Simulation summary

| Crystal | Space group | System | Method | Remark | Result | experimental value |
|---|---|---|---|---|---|---|
| CoAuSn4 | - | (10-10) film, about 8 Å thick ({211} on the underlying cubic axes), with Sb for the outermost Sn | optB86b-vdW | doubtful: a label or description may not fit the structure that was computed | density of states within about 0.2 eV of the Fermi energy 0.557 states/eV per atom | - |
| RhCoZnAl | F-43m | - | SevenNet-l3i5 (machine-learned potential) | without LO-TO splitting | highest Γ-point phonon frequency 282 cm-1 | - |
| cubic BaF2 | Fm-3m | (110) surface, 10.9 Å film | r2SCAN | - | γ_surf 0.50 J/m² | BaF2 (fluorite, Fm-3m): surface energy 0.28 J/m² (controlled cleavage) |
| Fe2Al3 | I4/mmm | (001) surface, 14.2 Å film | r2SCAN | - | γ_surf 1.25 J/m² | - |